When a neutral O vacancy (next to 1 Ca, 1 Mg and 2 Sc) in CaMgSc4O8 in R3m (28-atom cell, from the pure elements) is calculated with r2SCAN+D3(BJ), the energy of formation is 7.09 eV. When a neutral oxygen interstitial defect (O_i) in La3Ru2Zn9 in C2/m (28-atom cell, chemical potentials of the pure elements) is calculated with PBEsol, the energy of formation is -3.56 eV. When a neutral nitrogen interstitial defect (N_i) in SrMg8Zn4 in I4/mmm (52-atom cell, chemical potentials of the pure elements) is calculated with PET-OMat-S (machine-learned potential), the energy of formation is -1.81 eV. We ran HSE06 on a neutral vacancy on the aluminum sublattice (VAl) (next to 2 As and 2 P) in ordered Ga0.75Al0.25P0.75As0.25 in Pmm2 (32-atom cell, chemical potentials of the pure elements) (remark: doubtful: it includes the strain energy of another functional's geometry) and found that its energy of formation is 5.18 eV. When a neutral vacancy on the lead sublattice (VPb) (site 1 of 6) in ordered PbS0.5Se0.5 in Pm (24-atom cell, chemical potentials of the pure elements) is calculated with vdW-DF-cx (remark: doubtful: it includes the strain energy of another functional's geometry), the energy of formation is 2.29 eV. We ran r2SCAN on neutral antisite copper on the cobalt sublattice (CuCo) (next to 2 Ag, 4 Co and 6 Cu) in Co3Ag2Cu3 in Cm (24-atom cell, chemical potentials of the pure elements) and found that its energy of formation is -0.39 eV. When a neutral vacancy on the fluorine sublattice (VF) in SrCuF4 in I4/mcm (24-atom cell, chemical potentials of the pure elements) is calculated with SevenNet-l3i5 (machine-learned potential), the energy of formation is 3.50 eV. We ran SevenNet-l3i5 (machine-learned potential) on a neutral Pt-on-Fe antisite in Cr2FePt9 in P4/mmm (48-atom cell, from the pure elements) and found that its energy of formation is 0.56 eV.